First-principles data

| Crystal | Symmetry | Case | Theory | Remark | Result |
|---|---|---|---|---|---|
| Nb2AsP | Imm2 | neutral vacancy on the P sublattice (V_{P}), 36-atom cell | GGA-PBE | - | mean outward shift of the defect site's first shell of neighbours 0.022 Å; largest shift of a host atom 0.059 Å |
| 6H-zinc sulfide | P6_3mc | neutral Zn antisite on the S site (Zn_{S}) (site 1 of 3), 36-atom cell | GGA-PBEsol | - | mean outward shift of the defect site's first shell of neighbours 0.123 Å; largest shift of a host atom 0.192 Å |
| theta-alumina | - | neutral vacancy on the Al sublattice (V_{Al}) (6-fold site), 30-atom cell | DFT-LDA | - | mean outward shift of the defect site's first shell of neighbours 0.203 Å; largest shift of a host atom 0.368 Å |
| Si3C | P-4m2 | neutral Si vacancy (next to 2 C), 32-atom cell | r²SCAN | doubtful: the result may have an error that comes from the set-up or the analysis | mean outward shift of the defect site's first shell of neighbours 0.341 Å |